[r2SCAN+rVV10 shifted to the HSE06 gap] monoclinic Cs3NdPm2Te6 in C2/m, No. 12 (remark: 4f levels left out): calculated absorption threshold measured from the band-gap energy = 0.73 eV, absorption threshold for vertical transitions at α = 10 μm⁻¹ = 2.71 eV, direct absorption coefficient at 589 nm = 0.00 per μm, ideal solar conversion efficiency of a 0.5 micron thick PV cell without phonon-assisted absorption = 7.1 %
[r2SCAN shifted to the HSE06 gap] tetragonal BaNi2S3 in P41212, No. 92: calculated absorption threshold measured from the band-gap energy = 0.41 eV, absorption threshold for vertical transitions at α = 10 μm⁻¹ = 2.95 eV, direct absorption coefficient at 589 nm = 0.00 per μm, ideal solar conversion efficiency of a 0.5 micron thick PV cell without phonon-assisted absorption = 9.3 %
[r2SCAN+rVV10 shifted to the HSE06 gap] Tl4OF2 in I-42m: calculated absorption threshold measured from the band-gap energy = 0.57 eV, absorption threshold for vertical transitions at α = 10 μm⁻¹ = 2.39 eV, direct absorption coefficient at 589 nm = 0.00 per μm, ideal solar conversion efficiency of a 0.5 micron thick PV cell without phonon-assisted absorption = 13.4 %
[r2SCAN shifted to the HSE06 gap] trigonal PbMnPtO6 in P-31c, No. 163: calculated absorption threshold measured from the band-gap energy = 0.10 eV, absorption threshold for vertical transitions at α = 10 μm⁻¹ = 1.55 eV, direct absorption coefficient at 589 nm = 24 per μm, ideal solar conversion efficiency of a 0.5 micron thick PV cell without phonon-assisted absorption = 29.3 %